Simulation summary

RbOH·H2O (space group Cmc21, No. 36) / r2SCAN meta-GGA / Rb RMS displacement per axis at 298 K 0.155 Å / O RMS displacement per axis at 298 K 0.171 Å / H RMS displacement per axis at 298 K 0.190 Å
orthorhombic NiLi2O2 / r2SCAN+U / Li RMS displacement per axis at 298 K 0.100 Å / Ni RMS displacement per axis at 298 K 0.066 Å / O RMS displacement per axis at 298 K 0.076 Å